Simulation summary

Q: What does PBEsol on HSE06 geometries give for S on N's site next to a vacancy of N in wurtzite GaN in P63mc (charge +1, spin 1/2, about C1 symmetry, nucleus: Ga with 4 N at 1.94 to 1.95 Å, 3.16 Å from the atom with the most spin)?
A: The quadrupole coupling eQVzz/h of ⁶⁹Ga is 5.07 MHz and the net spin on the atom (in its Voronoi cell) is 0.010 electrons.

Task: estimate the PBEsol on HSE06 geometries result for V(O)-Ca(Ga) in beta-gallium(III) oxide in C2/m (charge +3, spin 1, on the Ga site with 4 O at a mean 1.84 Å and the O site with 3 Ga at a mean 1.91 Å, about C1 symmetry, nucleus: Ga with 4 O at 1.81 to 1.91 Å, 1.91 Å from the atom with the most spin, mean of 2 alike).
Answer: quadrupole coupling eQVzz/h of ⁶⁹Ga 25.9 MHz and net spin on the atom (in its Voronoi cell) -0.005 electrons